Task: estimate the HISS result for La on Hf's site in HfO2 (Pca21) (net spin 2 μB at charge +1 and 1 μB at charge 0, in a metastable form at charge 0) (remark: the same atoms are lower as another defect).
Answer: total mass-weighted distortion ΔQ (+1/0) 3.23 amu^½ Å and largest shift in atomic position between the relaxed +1 and 0 charge states 0.22 angstrom

Task: estimate the HSE06 result for the complex formed by interstitial H and a Ga-on-Al substitution in α-aluminium oxide (overall spin moment 0 μB when the defect charge is +1, 1 μB when it is 0, metastable arrangement when it is +1) (remark: one charge is never the lowest (negative U)).
Answer: total mass-weighted distortion ΔQ (+1/0) 2.21 amu^½ Å and largest shift in atomic position between the relaxed +1 and 0 charge states 1.03 angstrom

Task: estimate the r2SCAN result for a Ti-on-Hf substitution in hafnon (hafnium(IV) silicate) (net spin moment: 0 μB for charge 0, 1 μB for charge -1).
Answer: total mass-weighted distortion ΔQ (0/-1) 1.45 amu^½ Å and largest shift in atomic position between the relaxed 0 and -1 charge states 0.09 angstrom

Q: What does r2SCAN give for the complex formed by a P-on-Si substitution and a C-on-O substitution in low quartz (silicon(IV) oxide) (overall spin moment 1 μB when the defect charge is +2, 2 μB when it is +1, metastable arrangement when it is +1) (remark: one charge is never the lowest (negative U); it has rearranged away from the named sites; the pair isn't bound at some charges)?
A: The total mass-weighted distortion ΔQ (+2/+1) is 9.41 amu^½ Å and the largest shift in atomic position between the relaxed +2 and +1 charge states is 0.69 angstrom.

Q: What does HSE06 give for the complex formed by a missing N atom and a Be-on-Ga substitution in GaN (gallium mononitride) (net spin moment: 0 μB for charge +2, 1 μB for charge +1) (remark: one charge is never the lowest (negative U))?
A: The total mass-weighted distortion ΔQ (+2/+1) is 4.12 amu^½ Å and the largest shift in atomic position between the relaxed +2 and +1 charge states is 0.28 angstrom.

Task: estimate the HISS result for the complex formed by a B-on-C substitution and an As-on-Si substitution in 4H-carborundum (on the quasi-cubic site of C and the quasi-cubic site of Si, net spin 1 μB at charge +1 and 0 μB at charge 0).
Answer: total mass-weighted distortion ΔQ (+1/0) 0.86 amu^½ Å and largest shift in atomic position between the relaxed +1 and 0 charge states 0.07 angstrom

Q: What does r2SCAN give for a C-on-Si substitution in beta-trisilicon tetranitride (P6₃/m, #176) (net spin moment: 1 μB for charge -1, 0 μB for charge -2) (remark: one charge is never the lowest (negative U))?
A: The total mass-weighted distortion ΔQ (-1/-2) is 2.36 amu^½ Å and the largest shift in atomic position between the relaxed -1 and -2 charge states is 0.43 angstrom.

Task: estimate the DD-r2SCAN result for a N-on-O substitution in hexagonal lanthanum(III) oxide (P3̄m1, #164) (overall spin moment 0 μB when the defect charge is +1, 1 μB when it is 0, metastable arrangement when it is 0) (remark: one charge is never the lowest (negative U)).
Answer: total mass-weighted distortion ΔQ (+1/0) 4.36 amu^½ Å and largest shift in atomic position between the relaxed +1 and 0 charge states 0.40 angstrom

Task: estimate the HSE06 result for P_In defect near the interface between Al₂O₃ and In-terminated InP(001) (interface 1, upper (001) surface of InP, cation-terminated, adjoining Al₂O₃: site 0.4 Å within InP, bonded to 3 O + 2 P) (remark: one site in one model; one charge is only metastable; a charge may be bound only by the small cell; this method missed its lab check; includes rebonding).
Answer: mass-weighted distortion ΔQ (0/-2) 18.8 amu^½ Å

Task: estimate the DD-r2SCAN result for the complex formed by interstitial H and a C-on-Si substitution in zinc-blende Si₀.₅Ge₀.₅ (ordered-alloy cell, N↑ − N↓ equivalent to 0 μB with defect charge +1 and 1 μB with defect charge 0) (remark: the same atoms are lower as another defect).
Answer: total mass-weighted distortion ΔQ (+1/0) 1.59 amu^½ Å and largest shift in atomic position between the relaxed +1 and 0 charge states 0.13 angstrom

Q: What does HSE06 give for carbon interstitial near the heterointerface of an amorphous HfO₂ film on amorphous InGaZn₄O₇ (4.3 Å into the amorphous HfO2 from interface 1, bonded to 3 O at charge +4, bonded to 1 Hf + 2 O at charge +2) (remark: one site in one model; one charge is only metastable; includes a wider rearrangement of the stack; not converged with the cell's size; this method missed its lab check; includes rebonding)?
A: The mass-weighted distortion ΔQ (+4/+2) is 18.7 amu^½ Å.

Task: estimate the HISS result for the complex formed by a missing As atom and a Be-on-Ga substitution in GaAs (gallium monoarsenide) (m = 1 μB (q = +1) and 0 μB (q = 0), metastable geometry for q = +1 and 0) (remark: one charge is never the lowest (negative U)).
Answer: total mass-weighted distortion ΔQ (+1/0) 9.54 amu^½ Å and largest shift in atomic position between the relaxed +1 and 0 charge states 0.87 angstrom

Q: What does DD-r2SCAN give for the complex formed by a missing In atom and a Ga-on-In substitution in bixbyite indium sesquioxide (Ia3̄, #206) (on In bonded to 6 O at 2.19 Å on average and In bonded to 6 O at 2.19 Å on average, magnetization 1 μB per cell at charge 0 and 0 μB per cell at charge -1)?
A: The total mass-weighted distortion ΔQ (0/-1) is 3.34 amu^½ Å and the largest shift in atomic position between the relaxed 0 and -1 charge states is 0.14 angstrom.

Task: estimate the HSE06 result for As on O's site in monoclinic ZrO2 (P21/c) (on the O site with 4 Zr neighbours at a mean 2.21 Å, net spin 1 μB at charge +4 and 0 μB at charge +3) (remark: it has rearranged away from the named sites; one charge is never the lowest (negative U)).
Answer: total mass-weighted distortion ΔQ (+4/+3) 1.99 amu^½ Å and largest shift in atomic position between the relaxed +4 and +3 charge states 0.10 angstrom

Q: What does HISS give for the complex formed by interstitial C and a Sb substitutional in Si (elemental silicon) (net spin moment: 0 μB for charge +1, 1 μB for charge 0)?
A: The total mass-weighted distortion ΔQ (+1/0) is 1.81 amu^½ Å and the largest shift in atomic position between the relaxed +1 and 0 charge states is 0.28 angstrom.

Q: What does HSE06 give for an O vacancy near the interface of HfO₂ on SiO₂ on Si(001) (0.8 Å into the a-SiO₂ layer from interface 3, its second interface with HfO₂, bonded to 2 Hf and 1 Si) (remark: one site in one model; one charge is only metastable; the defect moves or rebonds away from this site; not converged with the cell's size; this method missed its lab check; includes rebonding)?
A: The mass-weighted distortion ΔQ (+1/0) is 11.5 amu^½ Å.

Task: estimate the r2SCAN result for an As-on-Ga substitution in GaP (gallium monophosphide) (net spin moment: 1 μB for charge +1, 0 μB for charge 0).
Answer: total mass-weighted distortion ΔQ (+1/0) 1.27 amu^½ Å and largest shift in atomic position between the relaxed +1 and 0 charge states 0.08 angstrom

Q: What does HSE06 give for an Ag-on-Hf substitution in ordered Hf₀.₅Zr₀.₅O₂ (Pc, #7) (net spin moment: 0 μB for charge -1, 1 μB for charge -2)?
A: The total mass-weighted distortion ΔQ (-1/-2) is 1.97 amu^½ Å and the largest shift in atomic position between the relaxed -1 and -2 charge states is 0.15 angstrom.

Q: What does HSE06 give for interstitial carbon close to the interface of Al₂O₃ with the (0001) face of 4H-SiC (C-face (0001̄) 4H-SiC/a-Al₂O₃ interface 2, 0.5 Å on the Al₂O₃ side, bonded to 1 C + 3 Si in the +2 state and to 2 Al + 1 C + 1 Si in the -4 state) (remark: one site in one model; includes a wider rearrangement of the stack; involves a charge that breaks a bond of the interface's own; not converged with the cell's size; this method missed its lab check; includes rebonding)?
A: The mass-weighted distortion ΔQ (0/-2) is 12.7 amu^½ Å.

Q: What does r2SCAN give for a vacancy of Mg in MgO (Fm-3m) (net spin 3 μB at charge +1 and 2 μB at charge 0) (remark: one charge would lose its carrier to a band; depends on the cell's size)?
A: The total mass-weighted distortion ΔQ (+1/0) is 0.32 amu^½ Å and the largest shift in atomic position between the relaxed +1 and 0 charge states is 0.02 angstrom.

Q: What does HSE06 give for interstitial O near the interface of amorphous HfO2 on amorphous InGa3Zn2O8 (1.0 Å into the amorphous InGa3Zn2O8 from interface 2, bonded to 1 Hf + 1 In + 2 O at charge +2, bonded to 2 Hf + 1 In at charge -2) (remark: one site in one model; the glass itself may hold the carrier; the defect moves or rebonds away from this site; not converged with the cell's size; this method missed its lab check; includes rebonding)?
A: The mass-weighted distortion ΔQ (0/-2) is 16.2 amu^½ Å.

Task: estimate the r2SCAN result for interstitial C next to interstitial H in C (Fd-3m) (net spin 0 μB at charge +1 and 1 μB at charge 0).
Answer: total mass-weighted distortion ΔQ (+1/0) 0.33 amu^½ Å and largest shift in atomic position between the relaxed +1 and 0 charge states 0.03 angstrom

Q: What does HSE06 give for a Re-on-Sn substitution in rutile tin(IV) oxide (P4₂/mnm, #136) (net spin moment: 0 μB for charge +3, 1 μB for charge +2)?
A: The total mass-weighted distortion ΔQ (+3/+2) is 2.23 amu^½ Å and the largest shift in atomic position between the relaxed +3 and +2 charge states is 0.10 angstrom.

Task: estimate the HSE06 result for the complex formed by a missing N atom and a Zn-on-Al substitution in AlN (aluminium nitride) (net spin moment: 1 μB for charge -1, 0 μB for charge -2).
Answer: total mass-weighted distortion ΔQ (-1/-2) 1.69 amu^½ Å and largest shift in atomic position between the relaxed -1 and -2 charge states 0.14 angstrom